Simulation summary

We ran DFT-LDA on Sn substituting for In (site 4 of 6) in Ga1 In3 S2 Se2 (space group P3m1) (1 of 18 replaced) (remark: doubtful) and found that its net spin magnetisation per cell is 0.000 μB and its largest atomic spin magnetic moment is 0.000 μB.
We ran GGA-PBEsol on a neutral Ir monovacancy in Co2 Fe2 Ga2 Ir1 Ni1 (space group P-4m2) (32-atom host supercell, chemical potentials taken from the elemental phases) and found that its E_f is 1.53 eV.
We ran HSE12 on a (110)-oriented Mo4 Rh1 V5 surface (space group P4/mmm) (8.6 Å thick film) (remark: doubtful: it includes the strain energy of another functional's geometry) and found that its E_surf is 2.99 J/m^2.
When a (100)-oriented Cs2 I4 Mg1 surface (space group I4/mmm) (8.7 Å thick film) is calculated with GGA-PBEsol, the E_surf is 0.14 J/m^2.
We ran PET-OMAD-S (machine-learned potential) on a (100)-oriented Cs1 Se3 Sn1 surface (space group P-1) (11.8 Å thick film) and found that its E_surf is 0.16 J/m^2.
We ran MS-B86bl on As substituting for Al in Fe2Al3Si (space group Fd-3m) (1 in 12) (remark: doubtful: it includes the strain energy of another functional's geometry) and found that its energy of substitution is 1.03 eV.
We ran GGA-PBEsol on a (110)-oriented Heusler TmAg2In surface (9.7 Å thick film) (remark: doubtful) and found that its spin polarization near EF is -79.61 %.
When a neutral Mo monovacancy (site 5 of 5) in Mo14 Nb1 W1 (space group P4/mmm) (supercell of 32 atoms) is calculated with HISS, the electronic density of states near the Fermi level (within about 0.4 eV) is 0.409 states/eV per atom.
We ran MS0 on Ir substituting for Sr in scheelite-type SrMoO4 (1 of 4 replaced) and found that its net spin magnetisation per cell is 1 μB and its largest atomic spin magnetic moment is 0.748 μB.
We ran WC on Ru substituting for Pd in Al1 Pd1 (space group P213) (1 of 16 replaced) and found that its electronic density of states near the Fermi level (within about 0.4 eV) is 0.346 states/eV per atom.
When a neutral Ge monovacancy (site 2 of 6) in ordered Sn0.3125Ge0.375Si0.3125 (space group P1) (supercell of 32 atoms) is calculated with HSE, the computed E_gap (HOMO-LUMO) is 0.000 eV.
When a (101)-oriented F8 Fe2 Mn1 surface (space group I-42m) (4.3 Å thick film) is calculated with HISS (remark: not the ground state), the computed band gap is 4.04 eV.
When a (101)-oriented Ge3 Hf4 Mo1 surface (space group I4/mcm) (7.0 Å thick film) is calculated with GGA-PBEsol, the computed band gap is 0.00 eV.
We ran MACE-MPA-0+D3(BJ) (machine-learned potential) on As2 Ge1 Hg2 P2 Sn1 (space group C2) and found that its highest Γ-point phonon frequency of the simulation cell is 332.0 cm^-1 and its formation energy referenced to the I-4 phases of Hg2SnGeAs4 and Hg2SnGeP4 is 5.287 meV atom⁻¹.
We ran r²SCAN on Sr2Zn4GeSi3 (space group P-4m2) and found that its electronic density of states near the Fermi level (within about 0.4 eV) is 0.183 states/eV per atom.
We ran r2SCAN+rVV10 on Bi4Se3O4 (space group Amm2) and found that its computed band gap is 0.87 eV.
We ran r2SCAN+rVV10 on a neutral O monovacancy (4-fold site) in O6 Sr2 Ti1 Zr1 (space group C2/m) (supercell of 30 atoms) and found that its net spin magnetisation per cell is 1.955 μB and its largest atomic spin magnetic moment is 0.260 μB.
We ran SevenNet-l3i5 (machine-learned potential) on Cu substituting for Pt in L12 PtNi3 (space group Pm-3m) (1 of 8 replaced) and found that its energy of substitution is 0.70 eV.
We ran r2SCAN+rVV10 on a neutral Mg monovacancy in Cl6 Mg1 Mn2 (space group C2/m) (supercell of 36 atoms) (remark: not the ground state) and found that its mean outward relaxation of the nearest neighbours around the defect is 0.119 Å and its largest atomic shift in the host crystal is 0.294 Å.
We ran HSE on S substituting for O (3-fold site) in Nb2 O6 Sr1 Ti2 (space group Cmmm) (1 of 18 replaced) (remark: doubtful: it includes the strain energy of another functional's geometry) and found that its energy of substitution is 3.01 eV.
When Ge3 Pd2 Si3 Sr2 (space group C2) is calculated with GGA-PBEsol, the electronic density of states near the Fermi level (within about 0.4 eV) is 0.335 states/eV per atom and the formation energy referenced to the I4mm phases of SrPdSi3 and SrPdGe3 is 6.814 meV atom⁻¹.
We ran r2SCAN+rVV10 on a (100)-oriented Co1 Ru1 Si2 Ti2 surface (space group Pmn21) (3.8 Å thick film) and found that its electronic density of states near the Fermi level (within about 0.2 eV) is 0.750 states/eV per atom.
When Ga8 S2 Se5 Te1 (space group Pm) is calculated with HISS, the computed largest spacing between adjacent energy levels near the Fermi level is 2.132 eV and the computed E_gap (HOMO-LUMO) is 2.132 eV.
When B substituting for Ge in Ge1 Te2 (space group I-42d) (1 of 16 replaced) is calculated with PET-MAD-S 1.6+D3(BJ) (machine-learned potential) (remark: doubtful: it relaxed to a cell whose proportions differ from the given one's by over 8%), the energy of substitution is 0.87 eV.